First-principles data

At the GGA-PBEsol level, Pb2ZnGe2O7 [P-42_1m] shows a hole mass (harmonic mean over directions) of 2.615 m_e.